DFT results

Q: What does PET-OMat-S (machine-learned potential) give for rock-salt yttrium nitride (remark: without LO-TO splitting)?
A: The highest zone-center phonon frequency is 168 cm⁻¹.

Q: What does LDA give for orthorhombic MnFe3P4 (No. 25) (remark: without LO-TO splitting)?
A: The highest zone-center phonon frequency is 414 cm⁻¹.

Q: What does MACE-MPA-0 (machine-learned potential) give for rhombohedral LiIr2AuO6 (No. 146) (remark: without LO-TO splitting)?
A: The highest zone-center phonon frequency is 534 cm⁻¹.

Task: estimate the PBEsol result for orthorhombic Hf6MoCu (No. 47) (remark: without LO-TO splitting).
Answer: highest zone-center phonon frequency 173 cm⁻¹